DFT results

ordered BeSnP1.5Sb0.5 [C2] by TASK → calculated direct band gap 0.993 eV
CsPdCl3 [C2/m] by r2SCAN → mean atomic volume 33 Å3/atom
MgPt4ZnSb [P4/mmm] by PBEsol → density of electronic states g(E) within roughly 0.2 eV on either side of the Fermi level 0.291 states/eV per atom, Voigt–Reuss–Hill shear modulus 60.71 GPa, VRH Young's modulus 162.5 GPa, elastic constant C11 230.0 GPa, elastic constant C12 152.7 GPa, elastic constant C13 132.8 GPa
Al5N2P3 [R3m], at the lattice parameters of Al5N2As3 by GW (G0W0 from HSE06) → calculated direct band gap 1.043 eV
BeCu2GeTe4 [I-42m] by PBEsol → mean atomic volume 25 Å3/atom
HgZn5Se6 [C222] by PBEsol → bulk modulus B0 62 GPa
ordered In0.2Ga0.4Al0.4P [I-4m2] by HSE06 → calculated band gap 2.1 eV
ordered Cd0.25Zn0.75Se0.25Te0.75 [Amm2] by LDA → min. optical phonon freq. at Γ (imag. as negative) 36.26 cm⁻¹
ordered BaMg0.5Cd1.5Ge2 [C222], biaxial ε∥ = -1%, (001) plane by PET-OMAD-S (machine-learned potential) → mean atomic volume 24 Å3/atom
Ag3VSSe3 [R3m] by DD-r²SCANH → calculated band gap 2.0 eV
CdAgRhH6 [F-43m] by PBEsol → electron effective mass 0.57 m_e
GeCl4 [C2/c], 3 GPa by B3PW91 → calculated band gap 5.8 eV
NaAu2PSe4 [I222], at 1.5 GPa by PET-OMat-S (machine-learned potential) (remark: without LO-TO splitting) → highest phonon wavenumber at q = 0 (without LO–TO splitting) 405 cm⁻¹
Al4NSb3 [I-42m], +4.5% axial strain in the [110] direction by LDA → min. optical phonon freq. at Γ (imag. as negative) 82.33 cm⁻¹
InGa3Al2N6 [Pmm2] by PBEsol → bulk modulus B0 181 GPa
VH [Cccm] by PBEsol → heat of formation -0.3 eV per atom
CdHfN2 [I-42d] by HSE06 (remark: doubtful) → hole effective mass (harmonic mean over directions) 0.970 m_e
Ga4Al2P3As3 [P-4m2], +4.5% axial strain in the [100] direction by r2SCAN → calculated band gap 1.3 eV
CsLiZnF6 [P312], at the lattice parameters of CsLiHgF6 by r2SCAN → min. optical phonon freq. at Γ (imag. as negative) 43.76 cm⁻¹
ordered Mg0.2Cd0.2Zn0.6Te [R3m] by r2SCAN → min. optical phonon freq. at Γ (imag. as negative) 23.93 cm⁻¹, average high-frequency dielectric constant 7.136, n∞ (orientational average) 2.671
Cd3STe2 [P-3m1] by vdW-DF-cx → density of electronic states g(E) within roughly 0.2 eV on either side of the Fermi level 0.328 states/eV per atom
Zr3VCN [Imm2] by r2SCAN → mean atomic volume 15 Å3/atom
SnIrF6 [R-3] by HSE06 (remark: doubtful: it relaxed to a cell whose proportions differ from the given one's by over 8%) → density of electronic states g(E) within roughly 0.2 eV on either side of the Fermi level 0.351 states/eV per atom
Ti3Mn [Immm] by HSE06 → density of electronic states g(E) within roughly 0.2 eV on either side of the Fermi level 0.447 states/eV per atom, average Fermi velocity 4.246 10⁵ m/s